C4H5NO4Se [P-1] | rVV10 | d_max from O to its first coordination shell 1.635 Å